intermetallic Ti6GaAl5 (space group No. 10) by DFT-r2SCAN -> mean Bader charge on titanium atoms 0.81 e, mean Bader charge on gallium atoms -1.41 e, mean Bader charge on aluminum atoms -0.68 e
intermetallic SrLa2Y (space group No. 160) by DFT-r2SCAN -> E_f 0.08 eV per atom
yttrium nickel germanide (Y3NiGe3) (space group No. 12) by DFT-r2SCAN -> optical absorption per unit volume of a small spherical particle in water between 400 and 700 nm 14 μm²/μm³, optical absorption per unit volume of a small spherical particle in water between 700 and 1350 nm 7.2 μm²/μm³
WPt5 (space group Cmmm) by DFT-r2SCAN -> imaginary dielectric function ε2 (interband only) at 0.5 eV 95, imaginary dielectric function ε2 (interband only) at 0.75 eV 67, imaginary dielectric function ε2 (interband only) at 1 eV 49, imaginary dielectric function ε2 (interband only) at 1.25 eV 45, imaginary dielectric function ε2 (interband only) at 1.5 eV 43, imaginary dielectric function ε2 (interband only) at 2 eV 47
thallium bismuth selenide (Tl5BiSe4) (space group No. 12) by r2SCAN+rVV10 -> theoretical direct band gap with SOC 0.54 eV
rubidium potassium lead bromide (RbKPbBr4) (space group No. 107) by r2SCAN shifted to the HSE06 gap + spin-orbit coupling -> refractive index at 589 nm (E ⊥ c) 2.11, n (E ∥ c, λ = 589 nm) 1.95
Au3Zn4Ga (space group P4/mmm) by DFT-r2SCAN -> ε′(633 nm) -19, imaginary permittivity ε″ at 633 nm 23
Gd3Al2 (space group P42/mnm) by DFT-r2SCAN -> occupation n_5d per Gd atom 2.2, barycentre of the filled part of the Gd 5d band referenced to the Fermi energy -1.48 eV, occupation n_4f per Gd atom 7.0, barycentre of the filled part of the Gd 4f band referenced to the Fermi energy -5.43 eV, occupation n_3p per Al atom 2.3, barycentre of the filled part of the Al 3p band referenced to the Fermi energy -1.89 eV
zirconium antimonide (Zr4Sb3) (space group No. 220) by DFT-r2SCAN -> L* value 72, color coordinate a* 5, b* 5, C*ab 7
copper niobium telluride (CuNb2Te4) (space group No. 12) by DFT-r2SCAN -> mean Bader charge on copper atoms 0.33 e, mean Bader charge on niobium atoms 1.06 e, mean Bader charge on tellurium atoms -0.61 e
lanthanum gallium telluride (La5GaTe8) (space group No. 82) by r2SCAN+rVV10 -> C11 97.2 GPa, C12 24.1 GPa, C13 27.4 GPa, C33 101 GPa, C44 19.9 GPa, C66 20.5 GPa
intermetallic MgZr2Al3 (space group No. 166) by DFT-r2SCAN -> maximum ρλ over the transport axes 27.0 ×10⁻¹⁶ Ω m²
KIrHF6 (space group No. 1) by DFT-r2SCAN -> nearest-neighbour bond length d(H–F) 1.11 Å, nearest-neighbour bond length d(Ir–F) 1.91 Å, nearest-neighbour bond length d(K–F) 2.66 Å
K-phase YSiO2N (space group No. 15) by DFT-HSE06 -> theoretical band gap 5.77 eV
yttrium cobalt silicide (Y3Co2Si4) (space group No. 12) by DFT-r2SCAN -> magnetization M 0.00 μ_B/atom
intermetallic Ti3Co2Pt (space group No. 123) by DFT-r2SCAN -> unscreened Drude plasma energy 4.07 eV, lowest principal unscreened plasma frequency 2.78 eV, position of the lowest plasmon resonance 14.71 eV, fraction of incident sunlight absorbed by an opaque specimen 46 %, visible transmittance T_vis at a film thickness of 10 nm 24 %, hyperbolic spectral bandwidth Δ(ħω) 0.00 eV
calcium magnesium titanium oxide (CaMg2Ti2O7) (space group No. 44) by DFT-r2SCAN -> E_f -3.21 eV per atom
cesium osmium phosphide (Cs2OsP2) (space group No. 72) by r2SCAN+rVV10 -> λ at the reflectance dip 700 nm, reflectivity at the dip 19 %
intermetallic Hf4Ni3Pd (space group No. 25) by DFT-r2SCAN -> imaginary dielectric function ε2 (interband only) at 0.5 eV 61, imaginary dielectric function ε2 (interband only) at 0.75 eV 58, imaginary dielectric function ε2 (interband only) at 1 eV 47, imaginary dielectric function ε2 (interband only) at 1.25 eV 33, imaginary dielectric function ε2 (interband only) at 1.5 eV 27, imaginary dielectric function ε2 (interband only) at 2 eV 18
intermetallic CuAu (space group No. 221) by DFT-r2SCAN -> ⟨V_Bader⟩(Cu) 10.8 Å^3, ⟨V_Bader⟩(Au) 18.2 Å^3
ZrNiCu (space group Cmcm) by DFT-r2SCAN -> mean Bader charge on zirconium atoms 1.53 e, mean Bader charge on nickel atoms -1.09 e, mean Bader charge on copper atoms -0.45 e
C14H18O12S2Zn (space group P-1) by r2SCAN+rVV10 -> S quadrupolar coupling constant CQ (absolute value) 34.5 MHz, highest zero-field quadrupole resonance frequency of the S nuclei 17.4 MHz
BiAgOF2 (space group No. 63) by DFT-r2SCAN -> linear pressure coefficient of Eg -15.5 meV/GPa, theoretical dE_g/d ln V 1.12 eV, theoretical direct band gap deformation potential ∂Eg,dir/∂ln V 1.14 eV, hydrostatic bulk modulus 72.4 GPa
intermetallic Hf2MoRu (space group No. 123) by DFT-r2SCAN -> E_f -0.41 eV per atom